formula, case, method, remark, molecular adsorption energy (negative if bound) [eV]
non-crystalline SiO2 with 4.1 surface OH groups per square nanometer, "TiCl4 adsorbed on a full inhibitor layer of bis(dimethylamino)dimethylsilane (bound by SiMe2(NMe2)2 + H* → SiC4H12N* + C2H7N; 2.1 per nm²), simulation cell cross-section 1.45 nm²", rev-vdW-DF2//r²SCAN+rVV10, not checked against measurements; one patch of a glass that a learned potential made; the slab has a lower form, -0.39
bare Ru(0001), "(1-ethyl-1,4-cyclohexadiene)(ethylbenzene)ruthenium adsorbed on a full inhibitor layer of butanethiol (bound by BuSH → C4H9S* + ½ H2; 5.7 per nm²), 1.57 nm² cell", r²SCAN+rVV10, not checked against measurements, -0.57